DFT results

elementary step *CCHCHCHCC → *CCCHCHCC + *H on the Si/Ti-terminated (131) facet of TiSi2 (C54 structure, a < b < c); harmonic transition-state theory on r2SCAN+rVV10//rev-vdW-DF2 (remark: the same calculation in rev-vdW-DF2 missed its lab check on barriers; the surface itself rearranges; a much lower path may exist); 200 °C forward rate constant, log10(k/s⁻¹): -1.7; 300 °C forward rate constant, log10(k/s⁻¹): 1.0; 400 °C forward rate constant, log10(k/s⁻¹): 2.8; log10 of the reverse rate constant in s⁻¹ at 300 °C, per site at unit coverages: 2.9
TaCl5(a) → TaCl4(a) + Cl(a) on Si-terminated TaSi2(10-12) predosed to a coverage of 13.8 H atoms/nm², simulation cell of 1.53 nm² in the surface plane; harmonic transition-state theory on RPBE//rev-vdW-DF2 (remark: the surface itself rearranges; may be too fast, as any rise to the separated fragments isn't counted; the reactant is unbound in this method, so this means little); 200 °C forward rate constant, log10(k/s⁻¹): -0.1; 300 °C forward rate constant, log10(k/s⁻¹): 2.0; 400 °C forward rate constant, log10(k/s⁻¹): 3.5
reaction Co(cyclo[CCHCHCHCH])(Cp)* → Co(Cp)* + cyclo[CCHCHCHCH]* on Co(0001); harmonic transition-state theory on rev-vdW-DF2 (remark: this method missed its lab check on barriers; an adsorbate's ring lies on the surface, and has nearly left its metal; the saddle has no imaginary mode on a rigid slab); 200 °C forward rate constant, log10(k/s⁻¹): 4.9; 300 °C forward rate constant, log10(k/s⁻¹): 6.3; 400 °C forward rate constant, log10(k/s⁻¹): 7.4
elementary step CH3N(C)CH2C(CH3)O* + * → CH3N(C)CH2C(CH2)O* + H* on Ni(111); harmonic transition-state theory on rev-vdW-DF2 (remark: this method missed its lab check on barriers); 200 °C forward rate constant, log10(k/s⁻¹): 8.9; 300 °C forward rate constant, log10(k/s⁻¹): 9.6; 400 °C forward rate constant, log10(k/s⁻¹): 10.1; log10 of the reverse rate constant in s⁻¹ at 300 °C, per site at unit coverages: 5.2
the reaction SiH2Cl2* → SiHCl2* + H* on Co/Si-terminated CoSi(100) precovered with 3.2 Me-amd per nm², 1.56 nm² cell, Me-amd: N,N'-dimethylacetamidinate; harmonic transition-state theory on r2SCAN+rVV10//rev-vdW-DF2 (remark: the same calculation in rev-vdW-DF2 missed its lab check on clean surfaces' barriers; it may split as it lands; the layer has a lower arrangement that the search missed; only an estimate, as no saddle converged; the slab's lower magnetic state isn't used); 200 °C forward rate constant, log10(k/s⁻¹): 13.0; 300 °C forward rate constant, log10(k/s⁻¹): 13.1; 400 °C forward rate constant, log10(k/s⁻¹): 13.1
reaction cyclo[C(CH)CCHCHCH]* → cyclo[CCCHCHCH]* + CH* on Si-terminated ZrSi2(021) (axes c < a < b); harmonic transition-state theory on rev-vdW-DF2 (remark: this method missed its lab check on barriers; a much lower path may exist); 200 °C forward rate constant, log10(k/s⁻¹): -6.8; 300 °C forward rate constant, log10(k/s⁻¹): -3.3; 400 °C forward rate constant, log10(k/s⁻¹): -0.8; log10 of the reverse rate constant in s⁻¹ at 300 °C, per site at unit coverages: -3.3
reaction MoCp(CO)2(NO)* → Mo(CO)2(NO)* + (Cp)* on Mo(110) precovered with 9.1 CO per nm², simulation cell of 1.75 nm² in the surface plane; harmonic transition-state theory on r2SCAN+rVV10//rev-vdW-DF2 (remark: the same calculation in rev-vdW-DF2 missed its lab check on clean surfaces' barriers; an adsorbed state may be short-lived; a lower path may have been missed; only an estimate, as no saddle converged; may be too fast, as any rise to the separated fragments isn't counted); 200 °C forward rate constant, log10(k/s⁻¹): -33.7; 300 °C forward rate constant, log10(k/s⁻¹): -24.8; 400 °C forward rate constant, log10(k/s⁻¹): -18.5
fragmentation of surface-bound Mo(NH)(PF3)4 into surface-bound Mo(PF3)4 and NH on the (001) face of beta-Mo2N terminated by molybdenum and nitrogen; harmonic transition-state theory on RPBE//rev-vdW-DF2 (remark: a bond is so stretched that an adsorbate may be little more than its pieces; further bonds break past the saddle); 200 °C forward rate constant, log10(k/s⁻¹): 8.9; 300 °C forward rate constant, log10(k/s⁻¹): 9.7; 400 °C forward rate constant, log10(k/s⁻¹): 10.3
the reaction cyclo[C(CHCH)CHCHCHCH]* → cyclo[C(CHC)CHCHCHCH]* + H* on Al/Ru-terminated RuAl(110); harmonic transition-state theory on RPBE//rev-vdW-DF2; 200 °C forward rate constant, log10(k/s⁻¹): 7.6; 300 °C forward rate constant, log10(k/s⁻¹): 8.6; 400 °C forward rate constant, log10(k/s⁻¹): 9.3; log10 of the reverse rate constant in s⁻¹ at 300 °C, per site at unit coverages: 7.0
dissociation of adsorbed CH3CH(CH3)OH into adsorbed CH3CH(CH2)OH and H on Ir(111) with 1.9 preadsorbed Cp ligands per nm², simulation cell of 1.61 nm² in the surface plane; harmonic transition-state theory on RPBE//rev-vdW-DF2 (remark: the layer has a lower arrangement that the search missed; may be too fast, as any rise to the separated fragments isn't counted; the reactant is unbound in this method, so this means little); 200 °C forward rate constant, log10(k/s⁻¹): 1.0; 300 °C forward rate constant, log10(k/s⁻¹): 2.9; 400 °C forward rate constant, log10(k/s⁻¹): 4.3
reaction Al(N(CH3)2)(dmap)* → Al(dmap)* + N(CH3)2* on Al/Cu-terminated θ-CuAl2(101), dmap: 1-dimethylamino-2-propoxide; harmonic transition-state theory on optB88-vdW//rev-vdW-DF2 (remark: the same calculation in rev-vdW-DF2 missed its lab check on barriers); 200 °C forward rate constant, log10(k/s⁻¹): 5.2; 300 °C forward rate constant, log10(k/s⁻¹): 6.8; 400 °C forward rate constant, log10(k/s⁻¹): 7.9; log10 of the reverse rate constant in s⁻¹ at 300 °C, per site at unit coverages: 7.2
CH2NH2(ads) → CH2(ads) + NH2(ads) on NiAl(100) with Al termination; harmonic transition-state theory on RPBE//rev-vdW-DF2; 200 °C forward rate constant, log10(k/s⁻¹): 1.6; 300 °C forward rate constant, log10(k/s⁻¹): 3.8; 400 °C forward rate constant, log10(k/s⁻¹): 5.4; log10 of the reverse rate constant in s⁻¹ at 300 °C, per site at unit coverages: -7.4